{"compound": "MgTeO4", "space_group": "P2/c, #13", "method": "r²SCAN", "magnetic moment [μB/atom]": 0.00}
{"compound": "MgCdTi2O6", "space_group": "R3, #146", "system": "neutral vacancy on the oxygen sublattice", "method": "r²SCAN", "vacancy-induced change in total magnetic moment [μ_B]": 0.00}
{"compound": "ZrSn2Se4", "space_group": "Pbam", "system": "(110) surface", "method": "r2SCAN+rVV10", "E_surf [J/m²]": 0.19}
{"compound": "Ag6SiO4(SO4)", "space_group": "I4_1/amd, #141", "system": "bismuth at the silicon position", "method": "r2SCAN, against HSE06's band edges", "acceptor level position above E_v [eV]": 0.08, "ionization energy of the deepest defect level, measured from the nearer band edge [eV]": 0.08}
{"compound": "LiNdGeO4", "space_group": "Pbcn, #60", "method": "r²SCAN", "E_form [eV atom⁻¹]": -2.68}
{"compound": "NpHBr2", "space_group": "P6_3/mmc, #194", "method": "r2SCAN+rVV10", "ρ [g/cc]": 6.96, "formation energy with respect to competing phases [meV/atom]": 22, "cohesive energy (E_coh) [eV atom⁻¹]": 4.06}
{"compound": "IrAsSe", "space_group": "P2_13, #198", "method": "r²SCAN", "r2SCAN electronic dielectric constant": 15.16}
{"compound": "Ca3Al2P4", "space_group": "C2/c", "method": "r2SCAN+rVV10", "B_0 [GPa]": 64}
{"compound": "ErPt2Si2", "space_group": "I4/mmm, #139", "method": "r²SCAN", "remark": "4f moments left out", "magnetic moment [μB/atom]": 0.00}
{"compound": "orthorhombic calcium bismuth tantalate", "method": "HSEsol", "magnetic moment [μB/atom]": 0.00}
{"compound": "Ga2SiTe", "space_group": "I-42d, #122", "system": "antimony at the silicon position", "method": "a hydrogen-like model (on r2SCAN's band mass)", "remark": "a hydrogen-like estimate", "E_C − E_D (HSE06) [eV]": 0.01, "ionisation energy of the defect's deepest level with respect to the nearer band edge (HSE06) [eV]": 0.01}
{"compound": "CoNi47Ge16", "space_group": "I4/mmm, #139", "method": "r²SCAN", "E_form [eV atom⁻¹]": -0.24}
{"compound": "Zr3Te", "space_group": "I-4, #82", "method": "r²SCAN", "formation energy of the most stable exchange antisite pair [eV]": 2.13}
{"compound": "Zr2CuGa3", "space_group": "Cm, #8", "system": "(31-1) facet", "method": "r²SCAN", "E_surf [J/m²]": 1.79}
{"compound": "ditantalum silicide", "space_group": "Pnma, #62", "method": "r²SCAN", "ρ [g/cc]": 13.30, "formation energy with respect to competing phases [meV/atom]": 29, "cohesive energy (E_coh) [eV atom⁻¹]": 7.44, "DOS(E_F) [per eV per atom]": 0.31, "measured": "Ta2Si (tetragonal, I4/mcm): density 13.54 g/cm³ (theoretical density)"}
{"compound": "HgInAlSe4", "space_group": "I-4, #82", "system": "(101) facet", "method": "r2SCAN+rVV10", "E_surf [J/m²]": 0.55}